DFT results

- ordered Mg0.5Zn0.125Cd0.375S (P1): GGA-PBEsol calculated band gap 2.12 eV
- Ni3RuSi4 (R3), neutral O_{i}, cell size N_atoms = 32: optPBE-vdW density of states within about 0.4 eV of the Fermi level 0.268 states/eV per atom
- ordered Cd0.5Hg0.5Sn0.5Si0.5P2 (Ama2): r²SCAN density 5.181 g/cm³, mean distance to the nearest neighbour 2.346 Å, lattice constant a 8.221 Å, lattice constant b 8.191 Å, lattice constant c 11.11 Å, mean distance from Hg to its 4 nearest neighbours 2.519 Å
- Ti2N (P-31m), (10-11) surface, 12.9 Å film: HISS (remark: doubtful: it includes the strain energy of another functional's geometry) surface energy 2.35 J/m2
- SiSb2Te4 (R-3m), sheet, 2 layers: LDA calculated band gap 0.36 eV
- Cu2LaY (Fm-3m): PET-OMat-S (machine-learned potential) (remark: without LO-TO splitting) highest zone-center phonon 126 cm-1
- potassium hexafluorophosphate (R-3), (11-20) face, 14.6 Å thick film: GAM electron affinity 1.70 eV
- AuPd3Sb8 (R-3): optB88-vdW density of states within about 0.4 eV of the Fermi level 0.357 states/eV per atom
- nickel stannate (R3c): r²SCAN largest spin moment on one atom 1.623 μB
- CSiTi3, (001)-oriented film, thickness t ≈ 12 Å (ordered-cell indices), Hf substitution at the outermost Ti sites: GGA-PBEsol density of states within about 0.2 eV of the Fermi level 0.756 states/eV per atom
- GaAlNAs (Pmn21), (100) surface, 5.2 Å film: r²SCAN surface energy 0.91 J/m2
- MoNb2S8Zr (Pmm2): r2SCAN+D3(BJ) (remark: doubtful: two programs disagree under rVV10) density of states within about 0.4 eV of the Fermi level 0.388 states/eV per atom
- BaIO6Tl (P312), neutral Tl_{i}, 27-atom simulation cell, with respect to the elemental phases: SevenNet-0 (machine-learned potential) formation energy 0.87 eV
- Al3CuTi4 (R3m), (11-20) face, 4.3 Å thick film: HSE (remark: doubtful: the k-mesh, or the interpolation on it, may be too coarse) density of states within about 0.2 eV of the Fermi level 0.576 states/eV per atom
- AlGa3In3P7 (R3m), Cd_{In} (site 3 of 3), sublattice concentration 1/9: r²SCAN substitution energy 1.13 eV
- Hf2Nb2S10Zr (P3m1), vanadium on the Nb site (site 1 of 2), sublattice concentration 1/6: HSE06+D3(BJ) density of states within about 0.4 eV of the Fermi level 0.127 states/eV per atom, spin polarisation near the Fermi level 17.46 %, net spin moment of the cell 5.966 μB, largest spin moment on one atom 2.258 μB
- NiAs-type magnesium telluride (P63/mmc): WC elastic constant C44 22.75 GPa, Poisson's ratio (Hill average) 0.292, longitudinal speed of sound in a polycrystal 4.134 km/s, transverse speed of sound in a polycrystal 2.239 km/s, elastic Debye temperature 249.8 K
- C15 Co2Ti (Fd-3m), Ta_{Co}, sublattice concentration 1/16: r2SCAN+rVV10 density of states within about 0.4 eV of the Fermi level 1.284 states/eV per atom
- SnZr2 (P4/nmm): GGA-PBEsol density of states within about 0.2 eV of the Fermi level 0.730 states/eV per atom, shear modulus (Hill average) 33.45 GPa, Young's modulus (Hill average) 91.08 GPa, elastic constant C11 122.8 GPa, elastic constant C12 110.9 GPa, elastic constant C13 79.08 GPa
- V, (0001) film, about 11 Å thick, with Nb for the outermost V: BEEF-vdW work function 3.59 eV
- SrAu4Sb (F-43m), neutral Sb vacancy, 24-atom cell, from the pure elements: HSE (remark: doubtful: it includes the strain energy of another functional's geometry) formation energy 0.20 eV
- As2Ga3Sb (P-4m2), neutral V_{As} (site 3 of 3), 24-atom simulation cell, with respect to the elemental phases: r²SCAN formation energy 3.31 eV
- Ag3AuS2 (Ibam): r²SCAN (remark: doubtful: it relaxed to a cell whose proportions differ from the given one's by over 8%) calculated smallest direct gap 1.482 eV
- cobalt distannide, (100)-oriented film, thickness: approx. 13 Å: r²SCAN density of states within about 0.2 eV of the Fermi level 0.635 states/eV per atom